Calculated properties

crystal & case & theory & remark & energy measured from the midpoint of the two neighbouring charge states' energies (never thermodynamically stable if positive) [eV] \\
\hline
low-density a-InGaZnO$_{4}$ (ρ = 5.53 g/cm³) & O vacancy (charge +1; the missing O was bonded to 3 In and 1 Ga; nearest metals Ga at 2.2 Å, In at 2.3 Å, In at 2.4 Å, In at 2.8 Å and In at 3.0 Å) & DFT-HSE06 & not checked against measurements; a learned potential made the glass & 1.35 \\